DFT results

Compound  Space group  Case  Method  Remark  Result
zincblende GaP  F-43m  Te incorporated on the P sublattice paired with a H interstitial, charge +1, spin 1/2, about Cs symmetry, nucleus: P with 4 Ga at 2.36 to 2.37 Å, 2.36 Å from the atom with the most spin, mean of 2 alike  PBEsol on HSE06 geometries  this charge is never the stable one; the isotropic part lacks core polarization; in a test radical the isotropic part was over 25% off the all-electron value  ³¹P Fermi contact hyperfine constant 58.1 MHz; dipolar ³¹P hyperfine coupling T (A∥ = A_iso + 2T) 11.0 MHz
adsorbate-free MgO(100)  -  band of the umbrella of CH3 bonded to N (mixed with the antisymmetric deformation of CH3 bonded to Si; 2 modes per cell) at the reacting site after the step SiMe3(NMe2) → SiMe3* + NMe2*, A_cell = 1.4 nm²  HSE06-D3(BJ)  not checked against measurements; the product may have lower forms  out-of-plane IR intensity per cell 5.1 km/mol
baddeleyite (O2Zr)  -  Ru incorporated on the Zr sublattice, charge 0, spin 1, about C1 symmetry, nucleus: Zr with 7 O at 2.05 to 2.26 Å, 3.17 Å from the atom with the most spin  HSE06  hardly checked against measurements for such a metal; the isotropic part lacks core polarization  ⁹¹Zr anisotropic hyperfine coupling constant b (A∥ = a + 2b) -1.00 MHz
single iridium atom on the (0001) face of magnesium  -  -  RPBE  the same calculation in r2SCAN+rVV10 missed its lab check on metal adatoms; the adatom is metastable, as it's lower once it enters or rearranges the surface  adsorption energy relative to the free atom (negative = bound) -4.896 eV
one Cd atom on free-standing monolayer GaSe with one Se vacancy in the upper face  -  where it lands from below  r²SCAN+rVV10  -  q_Bader(Cd) 0.04 e; Hirshfeld-partitioned spin magnetization on Cd 0.00 μB; net magnetic moment (spin) 0.0 μB; shortest cadmium–selenium distance 3.74 Å
reaction Co(CH3CH(CH2)CH3)(tmeda)Cl* → Co(CH3C(CH2)CH3)(tmeda)Cl* + H* on Al/Co-terminated CoAl(110)  -  tmeda: tetramethylethylenediamine  RPBE//rev-vdW-DF2  a bond is so stretched that an adsorbate may be little more than its pieces; may include the slab's own magnetism; the barrier may be far too high, as the path may not begin at the reactant's lowest pose  activation energy from the adsorbed reactant 0.89 eV
bilayer of H-WSeTe (Se-W-Te from the bottom) on H-WSeTe (Te-W-Se from the bottom) sliding from AbA BcB to AbA CaC stacking  -  bottom-up stacking notation, uppercase anions  optB86b-vdW  not checked against measurements  lattice constant (fixed at the monolayer value) 3.410 Å; change in the electrostatic potential jump, upper minus lower vacuum 139.7 mV; magnitude of ΔP_2D/2 on switching (out-of-plane dipole per unit area) 0.618 pC/m; monolayer (1L) 2D stiffness C11 109.8 N/m; monolayer (1L) 2D stiffness C12 17.9 N/m
Pd diffusion along the Σ7 (21-30)[0001] symmetric tilt grain boundary in hcp Ru  -  -  r²SCAN  this method missed its lab check  activation energy for diffusion along [0001] (including any defect formation energy) 3.14 eV; activation energy for diffusion along [4-510] (including any defect formation energy) 3.89 eV
MgO2Zn  Pmc2_1  Rh incorporated on the Zn sublattice, alloy with ordered site occupancies  r²SCAN with HSE06 band edges  less sure for a partly filled d or f shell; a charge may not be stable; an unsure finite-size correction; the host's gap may be too narrow  (+2/+3) CTL above the VBM 0.15 eV; (+2/+3) CTL below the CBM 3.72 eV
amorphous In-Zn oxide (In:Zn = 1:3)  -  O atom (bonded to 1 In and 3 Zn at 1.91 to 2.19 Å), defect-free, quenched sample 6  LAK on r²SCAN geometries  such values missed their lab check; a learned potential made the glass  ¹⁷O C_Q 2.02 MHz
H2O2 oxidation of the Si–H bond of the Si model cluster Si(SiH3)3–H in water  -  2 additional explicit water molecules, 1 M etchant, stepwise oxidation  ωB97M-V/SMD//B3LYP-D4  this method missed its lab check; the change with temperature is unreliable  overall free-energy barrier ΔG‡ (80 °C, largest climb from the reactants or any earlier minimum) 150.6 kJ/mol; base-10 logarithm of the per-bond Eyring rate in s⁻¹ at 80 °C and an etchant concentration of 1 mol L⁻¹ -9.4
F-43m AlAs host with oxygen incorporated at 3.12% of the arsenic lattice positions (6.8×10²⁰ cm⁻³)  -  periodic array of neutral dopants, at the undoped r2SCAN lattice, a competing form, site symmetry -43m  r²SCAN  not checked against measurements  energy above the ground-state defect configuration with 3m site symmetry 0.54 eV; mean nearest-neighbour distance of oxygen 2.118 Å; off-centre displacement of oxygen 0.00 Å; magnetic moment per dopant atom 0.78 μB